At the rev-vdW-DF2 level, one antimony atom incorporated on the nickel sublattice of NiSi at 0.1 Å below the Ni/Si-terminated (010) face (lattice parameters b < a < c, Sb moves off the lattice site on relaxation) shows a perpendicular height of antimony measured from the outermost atoms of the clean surface of 1.06 angstrom, a deviation of the antimony atom from the regular lattice position of 1.41 angstrom, a nearest Sb–Ni separation of 2.60 angstrom, a nearest Sb–Si separation of 2.67 angstrom, a Bader charge on Sb of 0.11 e and a max. host atom displacement of 1.05 angstrom.